Simulation summary

Crystal & Symmetry & System & Method & Remark & Result \\
\hline
interstitial O near the interface of amorphous Hf0.5Zr0.5O2 on amorphous SiO2 & - & 4.0 Å into the amorphous Hf0.5Zr0.5O2 from interface 1, bonded to 3 Hf + 1 O at charge +2, bonded to 1 Hf + 1 Si at charge -2 & r²SCAN & one site in one model; a metastable level in HSE06; the glass itself may hold the carrier; includes a wider rearrangement of the stack; the defect moves or rebonds away from this site; not converged with the cell's size; its depth differs with its charge; the same calculation in HSE06 missed its lab check & Fermi level above the amorphous Hf₀.₅Zr₀.₅O₂ VBM at which charge states 0 and -1 have equal formation energy 0.97 eV \\
TiN (titanium mononitride) & Fm-3m & Ir hopping between interstitial positions & r²SCAN & - & Bader charge on Ir at the saddle point -0.20 e; transition-state iridium magnetic moment 0 μB; relaxation volume ΔV_rel at the transition state 27.3 Å3; shortest Ir–N separation in the transition-state geometry 1.93 Å; shortest Ir–Ti separation in the transition-state geometry 2.14 Å \\
gaseous MoCp(CO) & - & name: carbonyl(cyclopentadienyl)molybdenum & binary-encounter-Bethe (BEB) theory on G0W0 levels//ωB97X-D3(BJ) & not checked against measurements; a ground state's spin is unsure & Maxwellian-averaged ionization rate coefficient at an electron temperature of 2 eV 2.4e-15 m³/s; Maxwellian-averaged ionization rate coefficient at an electron temperature of 3 eV 1.1e-14 m³/s; Maxwellian-averaged ionization rate coefficient at an electron temperature of 5 eV 4.9e-14 m³/s; Maxwellian-averaged ionization rate coefficient at an electron temperature of 10 eV 1.9e-13 m³/s \\
amorphous Ga-Zn oxide (Ga:Zn = 1:2) & - & Zn atom (bonded to 4 O; 2.10 Å from the defect) at an O vacancy holding one H (charge +1; as H on metal; the missing O was bonded to 1 Ga and 2 Zn; nearest metals Ga at 1.7 Å, Zn at 2.0 Å, Zn at 2.1 Å, Ga at 3.0 Å and Zn at 3.4 Å) & LAK on r2SCAN geometries & such values missed their lab check; a learned potential made the glass & C_Q(⁶⁷Zn) 29.7 MHz \\
luzonite Ga₀.₇₅Al₀.₂₅As & - & Ag in an interstitial position, alloy with an ordered atomic arrangement & r²SCAN & the guest may have taken a host atom's site & net atomic charge of Ag from Bader analysis, defect charge state -1 0.02 e \\
clean Co(0001) surface & - & surface Co atom (bonded to 9 Co, and to Ru of the adsorbate; level with the adsorbate-free surface's top heavy atom; one of 3 alike) beside intact adsorbed RuCp2, surface coverage 1.19 nm⁻² & r2SCAN ΔSCF on r2SCAN+rVV10 geometries & its lab check passed, but had no case like this; partly dissociated, with a bond stretched by over 18%; its calibration, in a metal, may not carry over; at best metastable, as a reacted form is lower; about the mean of a spin-split line & Co 2p3/2 core-level binding energy relative to E_F (calibrated against one experimental peak) 778.43 eV \\
dangling O bond (O bonded to only one Si) near the amorphous SiO₂/single-layer MoS₂ interface & - & 1.1 Å into the amorphous SiO2 from interface 2, total charge 0, reaction: O-H + H′2 → O-H′ + HH′ & HISS & one path at one site in one model; the same calculation in HSE06 missed its lab check & E_IS − [E(neutral passivated site) + E(H₂, gas)] -0.05 eV; transition-state energy relative to the isolated neutral passivated site and gas-phase H₂ 3.20 eV; final-state energy minus the summed energies of the separate neutral passivated site and gas-phase H₂ molecule 0.00 eV \\
bare Cu(111) & - & one impact of a neutral 25 eV Kr atom, incident along the normal, aimed at a point 0.1 Å from the highest Cu atom, on a line that passes 0.10 Å from Cu at the top and 1.36 Å from Cu 2.1 Å below the top, slab at 0 K, at the moment of the greatest force on the projectile & r2SCAN molecular dynamics & one trajectory, not a mean & force acting on the projectile 47.4 eV/Å; internuclear distance between the projectile and the closest Cu atom 1.56 Å; depth z of the projectile (z = 0 at the topmost host atom, z > 0 below) -1.40 Å; kinetic energy (KE) of the impinging particle 8.16 eV \\